Computed values

Formula; Symmetry; System; Method; Remark; Result
α-AlF3(11-20); -; ligand transfer F* + SiHCl(CH3)2 → Cl* + SiHF(CH3)2, which hands Cl to a top Al atom (originally bonded to 5 F), 1.39 nm² cell; HSE06-D3(BJ)//r2SCAN+rVV10; "r2SCAN+rVV10 missed its lab check on barriers; a lower path may exist; a more strongly bound state lies off this path; the ligand ends on another atom"; effective barrier including desorption, defined as the largest rise from any state to a later state 0.90 eV
α-Al₂O₃; R-3c; Feᵢ center, spin state with total moment 2 μB for defect charge +2 and 3 μB for defect charge +1, metastable form of the defect at charge +2; HISS; "a lower electronic state was found; such values missed their lab check"; "vertical emission energy for recombination of a conduction band electron with the defect in charge state +2 3.06 eV; vertical electron photoionization energy of the defect in charge state +1 6.23 eV; E_em for hole capture at q = +1 (vertical, if radiative) 3.21 eV; vertical absorption energy for exciting a valence band electron to the defect at charge +2 6.38 eV"
TS for inward diffusion of F at Rh(111); -; the most weakly bound atom of an adsorbed layer of 5.3 F atoms/nm² (3 per cell), with the others left on the surface, between its most stable site on the surface and that 2.15 to 4.3 Å deep; rev-vdW-DF2; -; "F z-coordinate relative to the top atoms of the clean slab (positive towards vacuum) -1.23 Å; F–Rh nearest-neighbour distance 2.00 Å; minimum separation between this F and the remaining F adatoms 3.64 Å; Bader charge on F -0.64 e"
amorphous In-Zn oxide (In:Zn = 1:2); -; "In atom (bonded to 5 O; 3.71 Å from the defect) at an O vacancy holding two H (charge 0; as two H on metals; the missing O was bonded to 2 In and 1 Zn; nearest metals Zn at 1.8 Å, In at 1.9 Å, In at 2.4 Å, In at 3.1 Å and Zn at 3.6 Å)"; DFT (r2SCAN); "such values missed their lab check, which had only other elements; a learned potential made the glass"; "quadrupole coupling constant C_Q of ¹¹⁵In 147 MHz; EFG tensor asymmetry 0.32"
Al(CH3CH(CH2)CH3)2(Me-amd) adsorbed on Al-terminated θ-CuAl2(001); -; Me-amd: N,N'-dimethylacetamidinate; detailed balance with unit sticking on rev-vdW-DF2; this method missed its lab check on binding energies; log10 k_des (s⁻¹) at 200 °C 1.7
rutile GeO2; P42/mnm; Pd on Ge's site, charge -1, spin 1/2, about C2h symmetry, nucleus: Ge with 6 O at 1.86 to 1.92 Å, 3.43 Å from the atom with the most spin, mean of 2 alike; r2SCAN on HSE06 geometries; "rough, as it's sensitive to the k-mesh; the isotropic part lacks core polarization"; "⁷³Ge isotropic HF parameter a -3.63 MHz; ⁷³Ge anisotropic hf coupling A_aniso (A∥ = A_iso + 2A_aniso) -0.11 MHz"
amorphous 1:3:6 indium-gallium-zinc oxide; -; "O atom (bonded to 3 In; to 3 In and 1 Zn without the defect; 3.19 Å from the defect) at interstitial H (charge +1; as a hydroxyl; nearest metals Zn at 2.3 Å, Zn at 2.4 Å, Zn at 2.5 Å, Zn at 2.6 Å and In at 2.8 Å)"; DFT (r2SCAN); "not checked against measurements; a learned potential made the glass; includes a lasting rearrangement of the glass; without the cell's charged background, about 0.2 eV higher per unit of positive charge; with the core hole its sign may differ"; "initial-state contribution to the O 1s binding energy shift from the average over O atoms in the defect-free film -0.45 eV; initial-state ΔBE(O 1s) vs. the same atom without the defect -0.13 eV"
β-Si₃N₄; P6₃/m; Hᵢ–Si_N pair, N sublattice position coordinated by 3 Si atoms, mean separation 1.74 Å, total spin magnetization 1 μB (charge state -1), 0 μB (charge state -2), metastable state of the -1 defect; HISS; "one charge is never the lowest (negative U); the pair isn't bound at some charges; such values missed their lab check"; "vertical emission energy for recombination of a conduction band electron with the defect in charge state -1 1.09 eV; vertical electron photoionization energy of the defect in charge state -2 3.73 eV; E_em for hole capture at q = -2 (vertical, if radiative) 2.90 eV; vertical absorption energy for exciting a valence band electron to the defect at charge -1 5.53 eV"
hydroxylated α-cristobalite SiO₂(101) with 4.9 single silanols per nm²; -; "reaction O-Ta(NMe2)4* + OH → O-Ta(NMe2)3(OH)* + NMe2 (ligand's substitution by a radical; following O-H* + Ta(NMe2)5 → O-Ta(NMe2)4* + HNMe2; the grafted Ta is bonded to one O of the surface), surface supercell of 1.63 nm²"; r2SCAN+rVV10; "not checked against measurements; a lower path may exist; the saddle may be that of another motion"; "transition state energy with respect to the isolated reactants -1.87 eV; backward barrier from an intermediate 0.29 eV"
ScAl; Pm-3m; Sn migration by the vacancy mechanism, on Al's site, paired with a vacancy of Al; DFT (r2SCAN); not checked against measurements; E_b(solute–vacancy), with E_b > 0 for attraction 0.22 eV
(110) surface of GaAs, initially bare, with 3.0 chlorine atoms added per square nanometer; -; recoil ejection of As from the surface, kick along the outward normal to the As atom, which has 2 As-Ga and 1 As-As bonds to the surface and lies 0.50 Å below the highest atom, 1.35 nm² cell at 0 K, one trajectory after a recoil of 6.337 eV; r2SCAN molecular dynamics; -; "potential energy change ΔV at 14.42 fs along the trajectory 1.00 eV; potential energy change ΔV at 27.38 fs along the trajectory 2.50 eV; potential energy change ΔV at 47.23 fs along the trajectory 4.09 eV; potential energy change ΔV at 73.39 fs along the trajectory 4.79 eV; potential energy change ΔV at 104.65 fs along the trajectory 4.73 eV; potential energy change ΔV at 140.37 fs along the trajectory 4.45 eV"
amorphous In-Ga-O with In:Ga = 1:5; -; "O atom (neighbours Ga at 1.78 Å (which has 4 O), Ga at 1.79 Å (4 O); 3.26 Å from the defect) at an O vacancy (charge 0; the missing O was bonded to 1 In and 2 Ga; nearest metals Ga at 1.4 Å, In at 2.0 Å, Ga at 2.7 Å, Ga at 2.9 Å and Ga at 3.3 Å), 1 eV broadening applied, energy calibrant: measured ZnO peak"; r2SCAN with half a core hole; "such values missed their lab check; a learned potential made the glass"; "oxygen K-edge XAS onset (0.25 Mb cross-section threshold) 531.87 eV; normalized first moment of the O K-edge XAS spectrum over 528–548 eV 538.98 eV; O K-edge XANES peak energy (peak 1 of 2) 535.8 eV; energy of the 2nd of 2 maxima in the oxygen K-edge X-ray absorption spectrum 544.3 eV"
HF₂⁻-induced Ge–Ge cleavage of Ge(GeH₃)(OH)₂-GeH₃ in water (cluster model for Ge); -; with 4 extra explicit water molecules and 1 M etchant, via an associative route; B3LYP-D4/C-PCM; "this method missed its lab check; ωB97M-V's barriers for Ge and SiGe are far above those from measured etch rates"; free energy difference at 25 °C between the two points that fix the ωB97M-V barrier (upper minus lower) 119.7 kJ/mol
a-InGaZnO₄ at a low density of 5.24 g/cm³; -; "O atom (of a hydroxyl; neighbours Ga at 1.86 Å (which has 4 O), Zn at 1.92 Å (4 O); H at 0.982 Å; 0.98 Å from the defect) at interstitial H (charge +1; as a hydroxyl; nearest metals Ga at 2.4 Å, Zn at 2.4 Å, In at 3.1 Å, Ga at 3.3 Å and Ga at 3.3 Å)"; r2SCAN with half a core hole; "such values missed their lab check; a learned potential made the glass"; "O K-edge XANES onset shift (same atom, with defect minus without) 1.93 eV; shift in the center of gravity of the O K-edge absorption relative to the same atom without the defect 1.53 eV"
interstitial H in amorphous In-Nb oxide (In:Nb = 5:1); -; -; HSE06 (relaxed in HSE06); "a learned potential made the glass; not checked against measurements; only 4 of 12 sites gave a value; in r2SCAN it would probably ionise first at some sites"; σ of the lowest single-hop energy barrier over sites, metal-bound H → hydroxyl, charge -1 0.32 eV
O-adsorbed Ag(100) (θ = 24.1 O/nm², initially adsorbate-free surface); -; reaction O(g) → O(surface), cell area 1.33 nm²; RPBE//r2SCAN+rVV10; "r2SCAN+rVV10 missed its lab check; a rebuilt layer, which a real surface needn't reach; the slab may be too thin"; ΔE_r averaged over coverage from 0 to this value -2.93 eV
AlN(10-10) slab with a single H adsorbed on every top-layer N and a single OH on every top-layer Al; -; band of the N-H stretch of weakly hydrogen-bonded NH bonded to three Al (2 modes per cell) at the reacting site before the step O-H* + MoO2Cl2 → O-MoO2Cl* + HCl, simulation cell of 0.9 nm²; r2SCAN+rVV10; not checked against measurements; IR intensity per cell from the dynamic dipole normal to the surface 31 km/mol
bond scission of adsorbed CH₃N(CH₂)CH₂ that gives CH₃N(CH)CH₂* and H* on platinum (111); -; -; rev-vdW-DF2; this method missed its lab check; forward activation barrier from the adsorbed reactant 0.85 eV
the reaction SiH3Cl* → SiH2Cl* + H* on Si-terminated TaSi2(10-12) precovered with 7.9 CH3 per nm²; -; 1.53 nm² cell; optB88-vdW//rev-vdW-DF2; "the same calculation in rev-vdW-DF2 missed its lab check on clean surfaces' barriers; the layer has a lower arrangement that the search missed; the surface itself rearranges; any barrier to entering the layer is left out"; E_TS relative to the gas-phase reactant -0.14 eV
amorphous 3:1:2 indium-gallium-zinc oxide; -; "O atom (bonded to 3 In and 1 Zn; 3.57 Å from the defect) at an O vacancy (charge +2; the missing O was bonded to 4 In; nearest metals In at 2.3 Å, In at 2.4 Å, In at 2.5 Å, In at 2.6 Å and Ga at 3.5 Å)"; DFT (r2SCAN); "not checked against measurements; a learned potential made the glass; without the cell's charged background, about 0.2 eV higher per unit of positive charge; with the core hole its sign may differ"; "initial-state contribution to the O 1s binding energy shift from the average over O atoms in the defect-free film -0.27 eV; initial-state ΔBE(O 1s) vs. the same atom without the defect 0.12 eV"
bare Ru(0001); -; ordered monolayer of the carboxylic acid C7HF5O2 (R-COOH → RCOO* + ½ H2, R = pentafluorophenyl); BEEF-vdW on rev-vdW-DF2 geometries; this kind of calculation missed its lab check; molecular areal density of lowest energy per molecule (candidates 2.65, 3.17 and 3.97) 3.97 molecules/nm²
Al₃Cu₂; P-3m1; free-standing wire, 0.56 nm across and running along [2-1-10],, 7 atoms per unit cell, composition Al₄Cu₃, T = 300 K, transport along the wire axis; DFT (r2SCAN); "not checked against measurements; very sensitive to the Fermi level"; "G_ball 2.40 G₀; Sharvin conductance per unit cross section G_Sh/A 0.751 ×10¹⁵ S/m²; ballistic conductance per unit area relative to bulk 1.37; ratio of electrical conductivity to that of the bulk for a common constant relaxation time 1.21"
the reaction (Cp)* → CHCHCHCHCH* on Si-terminated Mo5Si3(110); -; -; RPBE//rev-vdW-DF2; not checked against measurements; reaction energy relative to isolated adsorbed species, without coadsorbate interactions 0.00 eV
unsaturated Ga bond with As_2O back-bonds near the interface of Al₂O₃ on cation-terminated In₀.₅Ga₀.₅As(001); -; 0.5 Å into the In0.5Ga0.5As from interface 1, the upper cation-terminated (001) face of In0.5Ga0.5As against Al2O3, total charge 0, reaction: among the atoms of Ga• + HCl, a step that breaks As-In, In-O, O-Al and Cl-H and forms In-O, In-Cl, Ga-H and Al-O; DFT (r2SCAN); "one path at one site in one model; a more direct path may be much lower; an end point may not be fully relaxed; not checked against measurements"; apparent activation energy relative to the separated neutral dangling bond and gas-phase HCl 0.05 eV
solid Fe(C10H14O2)(CO)3 (C10H14O2 has SMILES CC(=O)OC1=CC(C)(C)CC=C1); -; crystal of discrete molecules packed in P-1, 2 f.u. in the primitive cell; r2SCAN-D4//rev-vdW-DF2; "the same calculation in rev-vdW-DF2 missed its lab check on differences between like compounds; melting and decomposition are ignored; this method overstates metal-organics' vapor pressures, on average over tenfold"; "log10(p_vap/Pa) at 25 °C 0.6; log10(p_vap/Pa) at 75 °C 2.9; log10(p_vap/Pa) at 125 °C 4.7; sublimation temperature at 1 Torr vapor pressure 329 K"
dissociative electron capture by gaseous PCl₂(NiPr₂) to form the PCl₂⁻ anion and neutral NiPr₂; -; -; ωB97M-V//ωB97X-D3(BJ); not checked against measurements; reaction threshold energy from thermochemistry at 0 K 1.52 eV
substitutional Ti on an Al site with added H near the amorphous Al₂O₃/amorphous InGaZnO₄ interface; -; within non-crystalline Al₂O₃, 1.3 Å from interface no. 1; hybrid DFT (HSE06); "one site in one model; one charge is only metastable; the passivant doesn't stay bonded at the defect; its depth differs with its charge; this method missed its lab check"; "trap energy E_T − E_V for the +2/+1 transition, with respect to the a-InGaZnO₄ valence band 2.68 eV; trap energy E_T − E_V for the +1/0 transition, with respect to the a-InGaZnO₄ valence band 4.55 eV"
O vacancy in the interfacial region between an amorphous Al₂O₃ film and the ZnO(11-20) substrate; -; at a depth of 0.8 Å in amorphous Al₂O₃ from interface 2, with 2 Al and 1 Zn nearest neighbors; HISS; "one site in one model; includes a wider rearrangement of the stack; not converged with the cell's size; a lower structure may be missing; the same calculation in HSE06 missed its lab check"; disproportionation energy U_eff for 2 D^q → D^(q+1) + D^(q−1), q = +1 -1.64 eV
aqueous [Ce(C3H2O4)(OH)(H2O)4]⁺; -; "pentagonal bipyramidal, singlet, ligand bound by 2 carboxyl O; ligand, in any protonation state: malonate"; B3LYP-D4/C-PCM with 12 explicit outer waters; -; "average bond distance between Ce and the carboxyl O of the ligand 2.311 Å; mean cerium–oxygen distance for coordinated OH⁻ 2.064 Å; mean Ce–O(aqua) distance 2.488 Å; total number of HBs donated to the outer solvating waters 9; no. of H-bonds accepted from outer H₂O 4"
amorphous In-Ga oxide (In:Ga = 2:1); -; In atom (bonded to 5 O at 2.05 to 2.21 Å), defect-free, quenched sample 7; r2SCAN with semicore states; "such values missed their lab check, which had only other elements; a learned potential made the glass"; quadrupole coupling constant C_Q of ¹¹⁵In 196 MHz
polar orthorhombic (Pca21) HfO₂ with Sc on 6.25% of the cation sites and compensating vacancies on 1.56% of the O sites; -; ε = +1% (biaxial), (001) film, Hf₃₀Sc₂O₆₃ SQS supercell, uniform P reversal along the tetragonal-mediated path; HSE06 on r2SCAN+rVV10 geometries; the tetragonal structure is distorted; calculated band gap E_g (at the transition state) 5.61 eV
the aqueous cleavage of the Ge-N bond of GeF3-NH2 (a cluster model of the oxidised surface of a nitride of Ge) by acid hydrolysis with H3O⁺; -; 3 further explicit waters, etchant at 1 mol/L, associative path; PBE0-D3(BJ)/SMD//B3LYP-D4; "this method missed its lab check; the change with temperature is unreliable"; "per-bond log10 TST rate (rate in s⁻¹) for 1 M etchant at T = 80 °C -1.8; per-bond log10 TST rate (rate in s⁻¹) for 1 M etchant at T = 160 °C 1.0"